First-principles data

compound, symmetry, method, result
C14H17NO2, "P2_1, no. 4", r2SCAN+rVV10, density of states effective mass for electrons 9.1 mₑ; effective conduction band density of states (300 K) 6.9e+20 cm⁻³; energy separation to the next conduction band 0.00 eV; effective mass (holes) 8.3 mₑ; mh* (DOS) 6.8 mₑ; valence band effective density of states Nv at 300 K 4.5e+20 cm⁻³
CuAg2Cl2F, "Cmc2_1, no. 36", r2SCAN+rVV10 shifted to the HSE06 gap, refractive index for 589 nm light polarised parallel to the a-axis 2.34; refractive index for 589 nm light polarised parallel to the b-axis 2.56; refractive index nc at 589 nm 2.31
Co3Ti2Si, "P6_3/mmc, no. 194", DFT-r2SCAN, local magnetic moment on Ti -0.04 μ_B; local magnetic moment on Co 0.08 μ_B
Ga3PtCa2, "P6_3/mmc, no. 194", DFT-r2SCAN, mean atomic volume 19.1 Å³ per atom
CoMoTaTi, "F-43m, no. 216", DFT-r2SCAN, 3d orbital population per Co atom (occupied states) 7.8; EF-referenced center of mass of the occupied Co 3d partial DOS -2.32 eV
Ta2Ga3Al4, C2/m, DFT-r2SCAN, shortest Ga–Ga distance 2.66 Å; closest Ta–Ga contact distance 2.67 Å; shortest Al–Al distance 2.68 Å
IrCs2OCl5, "Cmcm, no. 63", r2SCAN+rVV10 shifted to the HSE06 gap, long-wavelength limit of the optical refractive index n∞ 1.90; ε_inf 3.59; refractive index at a wavelength of 589 nm 1.96; long-wavelength refractive-index anisotropy 0.066; refractive-index anisotropy at 589 nm 0.099; V-number 15
ZnFe8Hf3, "R3m, no. 160", DFT-r2SCAN, Hf 5d partial density of states at the Fermi level per eV per Hf atom 0.68; Fe 3d partial density of states at the Fermi level per eV per Fe atom 0.67; Zn 3d partial density of states at the Fermi level per eV per Zn atom 0.035
Ni8HfMg3, "R3m, no. 160", DFT-r2SCAN, Im ε_inter at ħω = 0.5 eV 113; Im ε_inter at ħω = 0.75 eV 54; Im ε_inter at ħω = 1 eV 41; Im ε_inter at ħω = 1.25 eV 36; Im ε_inter at ħω = 1.5 eV 28; Im ε_inter at ħω = 2 eV 17
ZnRhSc4, "F-43m, no. 216", DFT-r2SCAN, small-sphere absorption in water over the 400–700 nm range 18 μm²/μm³; small-sphere absorption in water over the 700–1350 nm range 5.2 μm²/μm³
C10H9BrO5, P-1, r2SCAN+rVV10, K0 14 GPa
C3H3O3F4, "C2/c, no. 15", r2SCAN+rVV10, Bader volume averaged over C sites 4.3 Å³; Bader volume averaged over H sites 1.5 Å³; Bader volume averaged over O sites 17.5 Å³; Bader volume averaged over F sites 14.4 Å³
GaCu3Ni, "Cmcm, no. 63", DFT-r2SCAN, spectral width of the indefinite-permittivity range 0.00 eV; avg. Im ε_inter for λ from 800 to 2500 nm 34
CuRh2Mn, "P4/mmm, no. 123", DFT-r2SCAN, net spin moment 1.02 μB per atom
Cu3CoHf4, "Pmm2, no. 25", DFT-r2SCAN, Vzz(Co) 4.89 ×10²¹ V/m²; asymmetry parameter of the electric field gradient at Co 0.09; modulus of the cobalt nuclear quadrupole coupling e²Qq/h 49.6 MHz; highest Co NQR frequency 10.6 MHz
TaLaN3, "C2/m, no. 12", DFT-r2SCAN, average La Bader charge 1.88 e; average Ta Bader charge 2.30 e; average N Bader charge -1.39 e